When CdBe$_{3}$S$_{4}$ [P3m1, #156] is calculated with GGA-PBE, the calculated E$_{gap}$ is 1.96 eV.
When Sc$_{3}$YGa$_{2}$N$_{6}$ [Cm, #8] (on the lattice of Sc3YAl2N6) is calculated with GGA-PBE, the electron effective mass is 0.30 m₀.
When rock-salt lanthanum monoselenide is calculated with GGA-PBEsol, the C44 is 16.19 GPa.
We ran r²SCAN on Ba$_{2}$TiSnO$_{6}$ [Amm2, #38] (-1% uniaxial strain along [001]) and found that its cell parameter a is 8.106 Å, its unit-cell parameter b is 5.801 Å, its c-axis lattice parameter is 5.761 Å, its mass per unit volume is 6.585 g cm⁻³, its mean nearest-neighbour (NN) spacing is 2.130 Å and its distance from barium to the closest atom in its first coordination shell is 2.817 Å.
We ran LDA on rock-salt PbTe [Fm-3m] (+2.4% biaxial strain in the (111) plane) and found that its cell parameter a is 6.437 Å, its mass per unit volume is 8.350 g cm⁻³, its mean nearest-neighbour (NN) spacing is 3.219 Å, its distance from tellurium to the closest atom in its first coordination shell is 3.219 Å, its longest center-to-vertex distance in the Te coordination polyhedron is 3.219 Å and its strain perpendicular to the (111) plane is -2.639 %. In experiments on unstrained PbTe (rock-salt, Fm-3m), the density is 8.22 g/cm³. In experiments on unstrained PbTe (rocksalt, Fm-3m), a = 6.462 Å (300 K).
When GaAl2PAs2 [P3m1] (-0.5% uniaxial strain along [0001]) is calculated with GGA-PBEsol, the mean transverse strain ε$_{trans}$ is 0.102 %.
We ran GGA-PBEsol on Pt$_{4}$Pd$_{2}$GeSi$_{2}$ [Immm, #71] (-1.5% uniaxial strain along [010]) and found that its N(E) within ~0.2 eV of E$_{F}$ is 0.274 states/eV per atom, its strain energy E$_{s}$ is 1.342 meV/atom and its uniaxial stress (+ tensile, − compressive) is -1.791 GPa.
When titanium diselenide (TiSe$_{2}$) [P4$_{2}$/nmc, #137] (at 8 GPa) is calculated with GFN1-xTB (tight binding) (remark: doubtful), the softest optical mode frequency at q = 0 (negative if unstable) is 202.2 1/cm.